First-principles data

[rev-vdW-DF2] NiCp adsorbed on Si-terminated NiSi2(111) precovered with 15.6 Ni per nm², slab cell with a surface area of 1.15 nm²: shortest interfacial Ni–Si bond, adsorbate Ni to surface Si = 2.39 Å, nearest-neighbor distance from adsorbate Ni to surface Ni = 2.41 Å, largest Ni-C bond length inside the adsorbate = 2.19 Å, length of the longest C-C bond within the adsorbed species = 1.44 Å